Calculations on the reaction OH* + BuPO3H2 → O2P(OH)Bu* + H2O (BuPO3H2 = butylphosphonic acid) on methyl-terminated amorphous SiO2 with residual OH (2.8 Si-CH3 and 1.4 OH per nm²), a model of SiOCH (1.45 nm² surface unit cell) with optB88-vdW//r2SCAN+rVV10 (remark: r2SCAN+rVV10 missed its lab check on barriers; one patch of a glass that a learned potential made; the slab may have a lower form) yield an activation barrier relative to the adsorbed state of 0.85 eV and a TS energy relative to separated reactants of -0.57 eV.